Computed values

PBE run on 4H-Ag(0001) surface in P6_3/mmc, hexagonal, t_film = 16.9 Å (remark: doubtful: the k-mesh, or the interpolation on it, may be too coarse) finished: work function = 4.4 eV; vs measured: Ag (Fm-3m): work function 4.26 eV (pure bulk)
WC run on monoclinic Zr5CN4(100) surface in C2/m, monoclinic, t_film = 18.7 Å finished: work function = 3.1 eV
rev-vdW-DF2 run on tetragonal Zr4TaC5(110) surface in I4/mmm, tetragonal, t_film = 6.9 Å finished: work function = 4.0 eV
PBEsol run on hexagonal Ni2Ge(10-10) surface in P6_3/mmc, hexagonal, t_film = 10.3 Å finished: work function = 4.9 eV